Calculated properties

vdW-DF run on cubic InMgSrBa (space group No. 216) finished: density of states within about 0.2 eV of the Fermi level = 0.864 states/eV per atom, mean Fermi velocity = 3.790 10⁵ m/s
r2SCAN+SOC run on SrPtZn (space group P4/nmm), (100) surface, 6.5 Å film finished: density of states within about 0.2 eV of the Fermi level = 0.286 states/eV per atom
PBEsol run on trigonal PdSc6Si2 (space group No. 157), Si-site Bi (Bi_Si), 1 in 6 (remark: doubtful: the cells may differ in a second way, such as a distortion that only some of them made, so their differences needn't come from the stated change) finished: density of states within about 0.4 eV of the Fermi level = 1.201 states/eV per atom
r2SCANh run on MgAl2GeN4 (space group Pm) finished: calculated widest gap near the Fermi level = 3.619 eV, calculated gap between filled and empty levels = 3.619 eV
DD-PBE0 run on tetragonal ZnCdMgO3 (space group No. 115), neutral antisite Zn on the Mg sublattice (Zn_Mg), 48-atom cell finished: calculated widest gap near the Fermi level = 2.800 eV, calculated gap between filled and empty levels = 2.800 eV
r2SCAN+D3(BJ) run on 2H-tantalum diselenide (space group No. 194), Ta-site Pb (Pb_Ta), 25% Pb finished: lattice constant a = 3.482 Å, lattice constant c = 13.35 Å, mean distance from the doped site to its 6 nearest neighbours = 2.897 Å, change in volume per atom = 4.996 %
HISS run on AgZn2GaS4 (space group I-42m), (100) surface, 5.5 Å film finished: calculated band gap = 3.11 eV
optB88-vdW run on Sc5SiSe4 (space group I4/m), (100) surface, 8.6 Å film (remark: doubtful: it includes the strain energy of another functional's geometry) finished: surface energy = 1.07 J/m2